DFT results

## C₁₂H₁₂Cl₄N₂O₂Pu in P-1
r²SCAN+rVV10 results
average net Bader charge per N atom: -1.35 e
average net Bader charge per H atom: 0.20 e
average net Bader charge per Pu atom: 2.58 e
average net Bader charge per C atom: 0.17 e
average net Bader charge per O atom: -0.79 e
average net Bader charge per Cl atom: -0.68 e

## cadmium orthotellurate in R-3
r2SCAN results
average net Bader charge per Cd atom: 1.36 e
average net Bader charge per Te atom: 3.39 e
average net Bader charge per O atom: -1.25 e

## PdTeSe in P2₁/m
r2SCAN results
average net Bader charge per Pd atom: 0.05 e
average net Bader charge per Te atom: 0.22 e
average net Bader charge per Se atom: -0.26 e

## Li₃SbSe₄ in I-42m
r²SCAN+rVV10 results
average net Bader charge per Li atom: 0.88 e
average net Bader charge per Sb atom: 1.26 e
average net Bader charge per Se atom: -0.97 e